Calculated properties

high-temperature tetragonal La2NiO4, under uniaxial strain of +4.5% in the [001] direction, other dimensions fixed by r2SCAN (remark: not the ground state) => ⟨dNN⟩ 2.189 Å, shortest bond length from Ni to its first coordination sphere 1.942 Å, distance from nickel to the furthest atom in its first coordination sphere 1.942 Å
Hf2PdAs4 (space group P-4m2, No. 115), [110]–[001] shear strain: +1.5% by r2SCAN => ⟨dNN⟩ 2.609 Å, shortest bond length from Pd to its first coordination sphere 2.464 Å, distance from palladium to the furthest atom in its first coordination sphere 2.471 Å
corundum-type In2O3 (space group R-3c), +2.25% shear strain between [1-100] and [11-20] by HSE06 => ⟨dNN⟩ 2.122 Å, shortest bond length from O to its first coordination sphere 2.119 Å, distance from oxygen to the furthest atom in its first coordination sphere 2.272 Å
Au3PTe2S2 (space group Pc, No. 7), constrained to the Ag3PTe2S2 lattice by PBEsol => ⟨dNN⟩ 2.293 Å, Au-site bond distance averaged over the first neighbor shell 2.772 Å
Cu8Pb (space group I4/mmm), on the lattice of Cu8Ge by r2SCAN => ⟨dNN⟩ 2.426 Å, average of the 12 shortest interatomic distances from the Pb site 2.639 Å
Ni7Cu2 (space group C2/m, No. 12), constrained to the Pd7Cu2 lattice by r2SCAN => ⟨dNN⟩ 2.618 Å, average of the 12 shortest interatomic distances from the Ni site 2.707 Å
6H-SiC (space group P63mc), +1.8% shear strain between [11-20] and [1-100] by HSE06 => ⟨dNN⟩ 1.875 Å, shortest bond length from Si to its first coordination sphere 1.874 Å, distance from silicon to the furthest atom in its first coordination sphere 1.889 Å
Al4NPSb2 (space group R3m, No. 160), constrained to the Ga4NPSb2 lattice by r2SCAN => ⟨dNN⟩ 2.303 Å, Al-site bond distance averaged over the first neighbor shell 2.432 Å
TiCu2Zn (space group P4/mmm, No. 123), constrained to the MnCu2Zn lattice by PBEsol => ⟨dNN⟩ 2.514 Å, average of the 12 shortest interatomic distances from the Ti site 2.631 Å
TaNbI6Br2 (space group C2, No. 5), under uniaxial strain of +1.5% in the [010] direction, other dimensions fixed by HSE06+D3 => ⟨dNN⟩ 2.674 Å, shortest bond length from I to its first coordination sphere 2.676 Å, distance from iodine to the furthest atom in its first coordination sphere 2.937 Å
cubic perovskite BaFeO3, under uniaxial strain of +2.4% in the [001] direction, other dimensions fixed by r2SCAN => ⟨dNN⟩ 2.143 Å, shortest bond length from O to its first coordination sphere 1.970 Å, distance from oxygen to the furthest atom in its first coordination sphere 2.018 Å
Cs2CuNiCl6 (space group P-3m1, No. 164), constrained to the Rb2CuNiCl6 lattice by r2SCAN => ⟨dNN⟩ 2.616 Å, average of the 12 shortest interatomic distances from the Cs site 3.556 Å